Calculated properties

r²SCAN+DMFT at 600 K with a fixed double counting run on holmium iron germanide (HoFe₃Ge₂) (P6₃/mmc, #194) finished: sensitivity of the electrical resistivity to a factor-of-ten decrease in the assumed scattering rate = 9 %, DMFT-calculated S²/ρ in the PM phase at 600 K = 3.0 μW/(cm K²), electronic thermal conductivity κ_e in the paramagnetic state at 600 K from DMFT = 6.7 W/(m K)
PBEsol+DMFT at 600 K run on cubic perovskite SrCrO3 (Pm-3m), double counting: following, bands: pbesol, kelvin: 600 finished: sensitivity of the electrical resistivity to a factor-of-ten decrease in the assumed scattering rate = 24 %, DMFT-calculated S²/ρ in the PM phase at 600 K = 4.7 μW/(cm K²), electronic thermal conductivity κ_e in the paramagnetic state at 600 K from DMFT = 4.0 W/(m K)
r²SCAN+DMFT at 600 K with a fixed double counting run on Mn-Fe-Ga compound Mn₄Fe₂Ga₃ (P3̄m1, #164) finished: sensitivity of the electrical resistivity to a factor-of-ten decrease in the assumed scattering rate = 1 %, DMFT-calculated S²/ρ in the PM phase at 600 K = 0.0 μW/(cm K²), electronic thermal conductivity κ_e in the paramagnetic state at 600 K from DMFT = 7.7 W/(m K)
r²SCAN+DMFT at 600 K with a fixed double counting run on CrTi4N5 (I4/mmm), double counting: fixed, bands: r2scan, kelvin: 600 finished: sensitivity of the electrical resistivity to a factor-of-ten decrease in the assumed scattering rate = 51 %
r²SCAN+DMFT at 600 K run on cubic BaFeO₃ (Pm3̄m, #221) finished: sensitivity of the electrical resistivity to a factor-of-ten decrease in the assumed scattering rate = 5 %, electronic thermal conductivity κ_e in the paramagnetic state at 600 K from DMFT = 3.0 W/(m K), DMFT-calculated S²/ρ in the PM phase at 600 K = 0.0 μW/(cm K²)
r²SCAN+DMFT at 600 K with a fixed double counting run on cubic Laves phase HfCo₂ finished: sensitivity of the electrical resistivity to a factor-of-ten decrease in the assumed scattering rate = 81 %
r²SCAN+DMFT at 600 K with a fixed double counting run on Fe-Co-Ni compound FeCo₂Ni₈ (C2/m, #12), double counting: fixed, bands: r2scan, kelvin: 600 finished: sensitivity of the electrical resistivity to a factor-of-ten decrease in the assumed scattering rate = 18 %, DMFT-calculated S²/ρ in the PM phase at 600 K = 4.7 μW/(cm K²), electronic thermal conductivity κ_e in the paramagnetic state at 600 K from DMFT = 27.0 W/(m K)
r²SCAN+DMFT at 600 K with a fixed double counting run on Hf-Mn compound HfMn₃ (I4mm, #107), double counting: fixed, bands: r2scan, kelvin: 600 finished: sensitivity of the electrical resistivity to a factor-of-ten decrease in the assumed scattering rate = 7 %, DMFT-calculated S²/ρ in the PM phase at 600 K = 0.6 μW/(cm K²), electronic thermal conductivity κ_e in the paramagnetic state at 600 K from DMFT = 13.2 W/(m K)
r²SCAN+DMFT at 600 K with J = 1.4 eV and a fixed double counting run on Y-Ti-Co compound Y₂Ti₂Co₁₅ (R3̄m, #166), j: 1.4, double counting: fixed, bands: r2scan, kelvin: 600 finished: sensitivity of the electrical resistivity to a factor-of-ten decrease in the assumed scattering rate = 10 %, electronic thermal conductivity κ_e in the paramagnetic state at 600 K from DMFT = 14.1 W/(m K)
r²SCAN+DMFT at 600 K with a fixed double counting run on V-Co-Zn compound VCo₄Zn₃ (P4/mmm, #123), double counting: fixed, bands: r2scan, kelvin: 600 finished: sensitivity of the electrical resistivity to a factor-of-ten decrease in the assumed scattering rate = 87 %
r²SCAN+DMFT at 600 K with a fixed double counting run on Fe-Ni compound Fe₇Ni₅ (P4/mmm, #123), double counting: fixed, bands: r2scan, kelvin: 600 finished: sensitivity of the electrical resistivity to a factor-of-ten decrease in the assumed scattering rate = 7 %, DMFT-calculated S²/ρ in the PM phase at 600 K = 0.1 μW/(cm K²), electronic thermal conductivity κ_e in the paramagnetic state at 600 K from DMFT = 18.7 W/(m K)
r²SCAN+DMFT at 600 K with a fixed double counting run on Heusler Co₂FeGa finished: sensitivity of the electrical resistivity to a factor-of-ten decrease in the assumed scattering rate = 8 %, DMFT-calculated S²/ρ in the PM phase at 600 K = 1.6 μW/(cm K²), electronic thermal conductivity κ_e in the paramagnetic state at 600 K from DMFT = 9.0 W/(m K)